When a surface O atom (bonded to Si; accepting an H bond from N, accepting an H bond from O; 0.1 Å below the adsorbate-free surface's top heavy atom) beside reacted tBuNH2 (turned into C4H12N (with H from the slab, with no bond to the surface)) on amorphous SiO2 with 4.1 OH per nm² (coverage 0.69 per nm²) is calculated with r2SCAN on r2SCAN+rVV10 geometries (remark: one small patch, and a learned potential made the glass; the surface is metastable, as it has a lower form; other products may be lower), the ground-state partial charge on O from Bader analysis is -1.51 e and the final-state Bader charge of O, including the core-hole charge is -0.83 e. When a surface O atom (bonded to 3 Al, and to O of the adsorbate; 0.2 Å below the adsorbate-free surface's top heavy atom) beside adsorbed atomic O on clean (0001) face of Al<sub>2</sub>O<sub>3</sub> in the alpha phase (at a coverage of 0.73/nm²) is calculated with r2SCAN on r2SCAN+rVV10 geometries (remark: less sure, as electrons probably drifted into a level that the hole pulls down), the final-state Bader charge of O, including the core-hole charge is -0.63 e. We ran r2SCAN on Mg<sub>Zn</sub>–H<sub>i</sub> in InGaZnO<sub>4</sub> (IGZO) (P2/m, No. 10) (Ga and Zn ordered in rows, charge +1, atom: O with 1 H at 0.97 Å, 1 Ga at 1.95 Å, 1 Mg at 2.02 Å and 1 Zn at 2.10 Å, 1.0 Å from the defect) and found that its ground-state q<sub>Bader</sub>(O) is -1.35 e and its O Bader charge variation ΔQ with respect to the perfect lattice is -0.05 e. We ran r2SCAN on r2SCAN+rVV10 geometries on an O atom (in C2H3O2; bonded to C, and to Hf of the surface) of reacted acetic acid (split into C2H3O2 (on Hf) and H (on O)) on hydroxylated (001) surface of monoclinic HfO<sub>2</sub> with 7.6 bridging OH groups per nm² (at a coverage of 0.95/nm²) (remark: other products may be lower) and found that its ground-state partial charge on O from Bader analysis is -1.27 e, its final-state Bader charge of O, including the core-hole charge is -0.74 e and its increase in the adsorbate's Bader electron population with the core hole (an overestimate of the charge transfer) is 0.18. When an O atom (bonded to C, and to Ru of the surface; accepting an H bond from O) of intact adsorbed acetylacetone (enol) on pristine Ru(0001) (at a coverage of 0.99/nm²) is calculated with r2SCAN on r2SCAN+rVV10 geometries, the ground-state partial charge on O from Bader analysis is -1.15 e, the final-state Bader charge of O, including the core-hole charge is -0.73 e and the increase in the adsorbate's Bader electron population with the core hole (an overestimate of the charge transfer) is 0.72.